the gas-phase reaction Ru(CO)4(thf) → Ru(CO)3(thf) + CO (thf: tetrahydrofuran) was studied in ωB97M-V//PBE0-D3(BJ) (remark: this method missed its lab check), where its bond dissociation enthalpy at 298 K equals 102.7 kJ/mol, its Gibbs energy of reaction at 298 K and 1 bar equals 57 kJ/mol, its Gibbs energy of reaction at 500 K and 1 bar equals 25 kJ/mol and its Gibbs energy of reaction at 700 K and 1 bar equals -7 kJ/mol.

Within PBE0-D3(BJ), the gas-phase reaction ZrCl(NMe2)3 → Zr(NMe2)3 + Cl (remark: not checked against measurements) is found to have a bond dissociation enthalpy at 298 K of 520.0 kJ/mol and a reaction entropy at 298 K and 1 bar of 135 J/(mol K).

the gas-phase reaction SiMe3(O2CH) → SiMe3 + O2CH was studied in PBE0-D3(BJ) (remark: not checked against measurements), where its bond dissociation enthalpy at 298 K equals 488.0 kJ/mol and its reaction entropy at 298 K and 1 bar equals 175 J/(mol K).

the gas-phase reaction GeMe3I → GeMe2I + Me was studied in CCSD(T)//PBE0-D3(BJ), where its bond dissociation enthalpy at 298 K equals 331.4 kJ/mol.

Within PBE0-D3(BJ), the gas-phase reaction HfCl(OMe)3 → HfCl(OMe)2 + OMe (remark: not checked against measurements) is found to have a bond dissociation enthalpy at 298 K of 472.0 kJ/mol and a reaction entropy at 298 K and 1 bar of 175 J/(mol K).

Within r2SCAN-D4//PBE0-D3(BJ), the gas-phase reaction CrCp2 → CrCp + Cp (remark: not checked against measurements; a ground state's spin is unsure) is found to have a bond dissociation enthalpy at 298 K of 393.1 kJ/mol.

the gas-phase reaction YCp2(vinyl) → YCp2 + vinyl was studied in ωB97M(2)//PBE0-D3(BJ) (remark: not checked against measurements), where its bond dissociation enthalpy at 298 K equals 342.8 kJ/mol.

Within PBE0-D3(BJ), the gas-phase reaction In(nPr)Cl2 → InCl2 + nPr (remark: not checked against measurements) is found to have a bond dissociation enthalpy at 298 K of 239.2 kJ/mol and a reaction entropy at 298 K and 1 bar of 181 J/(mol K).

Within r2SCAN-D4//PBE0-D3(BJ), the gas-phase reaction ZrCl(NH2)3 → Zr(NH2)3 + Cl (remark: not checked against measurements) is found to have a bond dissociation enthalpy at 298 K of 507.0 kJ/mol.

the gas-phase reaction InMe2(GeH3) → InMe2 + GeH3 was studied in ωB97M-V//PBE0-D3(BJ) (remark: not checked against measurements), where its bond dissociation enthalpy at 298 K equals 252.5 kJ/mol, its Gibbs energy of reaction at 298 K and 1 bar equals 212 kJ/mol, its Gibbs energy of reaction at 500 K and 1 bar equals 183 kJ/mol and its Gibbs energy of reaction at 700 K and 1 bar equals 154 kJ/mol.

the gas-phase reaction CuEt → Cu + Et was studied in r2SCAN-D4//PBE0-D3(BJ), where its bond dissociation enthalpy at 298 K equals 220.3 kJ/mol.

the gas-phase reaction SnCl3(NEt2) → SnCl3 + NEt2 was studied in ωB97M(2)//PBE0-D3(BJ) (remark: not checked against measurements), where its bond dissociation enthalpy at 298 K equals 259.5 kJ/mol.

Within PBE0-D3(BJ), the gas-phase reaction AlH3(NH3) → AlH3 + NH3 (remark: this method missed its lab check) is found to have a bond dissociation enthalpy at 298 K of 117.7 kJ/mol and a reaction entropy at 298 K and 1 bar of 130 J/(mol K).

the gas-phase reaction HfCpEt3 → HfCpEt2 + Et was studied in ωB97M(2)//PBE0-D3(BJ) (remark: not checked against measurements), where its bond dissociation enthalpy at 298 K equals 309.5 kJ/mol.

Within ωB97M-V//PBE0-D3(BJ), the gas-phase reaction CoCl(CO)4 → Co(CO)4 + Cl (remark: a ground state's spin is unsure) is found to have a bond dissociation enthalpy at 298 K of 246.9 kJ/mol, a Gibbs energy of reaction at 298 K and 1 bar of 205 kJ/mol, a Gibbs energy of reaction at 500 K and 1 bar of 176 kJ/mol and a Gibbs energy of reaction at 700 K and 1 bar of 147 kJ/mol.

Within PBE0-D3(BJ), the gas-phase reaction CrCl2 → CrCl + Cl is found to have a bond dissociation enthalpy at 298 K of 364.6 kJ/mol and a reaction entropy at 298 K and 1 bar of 110 J/(mol K).

Within r2SCAN-D4//PBE0-D3(BJ), the gas-phase reaction NiCl2(CO) → NiCl2 + CO (remark: this method missed its lab check; a ground state's spin is unsure) is found to have a bond dissociation enthalpy at 298 K of 74.9 kJ/mol.

the gas-phase reaction PH2(NEt2) → PH2 + NEt2 was studied in CCSD(T)//PBE0-D3(BJ) (remark: not checked against measurements), where its bond dissociation enthalpy at 298 K equals 270.3 kJ/mol.

Within CCSD(T)//PBE0-D3(BJ), the gas-phase reaction MoCl2(NH2)3 → MoCl2(NH2)2 + NH2 (remark: not checked against measurements) is found to have a bond dissociation enthalpy at 298 K of 274.3 kJ/mol.

Within PBE0-D3(BJ), the gas-phase reaction GaMe3(C2H4) → GaMe3 + C2H4 (remark: this method missed its lab check; a ligand is only loosely held) is found to have a bond dissociation enthalpy at 298 K of 23.5 kJ/mol and a reaction entropy at 298 K and 1 bar of 132 J/(mol K).

the gas-phase reaction SeCl(OMe) → SeCl + OMe was studied in r2SCAN-D4//PBE0-D3(BJ) (remark: not checked against measurements), where its bond dissociation enthalpy at 298 K equals 213.5 kJ/mol.

the gas-phase reaction WCl5(NCMe) → WCl5 + MeCN (NCMe: acetonitrile) was studied in PBE0-D3(BJ) (remark: this method missed its lab check; spin-orbit coupling is treated only roughly), where its bond dissociation enthalpy at 298 K equals 77.1 kJ/mol and its reaction entropy at 298 K and 1 bar equals 132 J/(mol K).

Within ωB97M-V//PBE0-D3(BJ), the gas-phase reaction AlEt3(OMe2) → AlEt3 + Me2O (remark: this method missed its lab check) is found to have a bond dissociation enthalpy at 298 K of 85.7 kJ/mol, a Gibbs energy of reaction at 298 K and 1 bar of 39 kJ/mol, a Gibbs energy of reaction at 500 K and 1 bar of 6 kJ/mol and a Gibbs energy of reaction at 700 K and 1 bar of -25 kJ/mol.

the gas-phase reaction Zr(NMe2)4(AsH3) → Zr(NMe2)4 + AsH3 was studied in r2SCAN-D4//PBE0-D3(BJ) (remark: not checked against measurements; a ligand is only loosely held), where its bond dissociation enthalpy at 298 K equals 11.3 kJ/mol.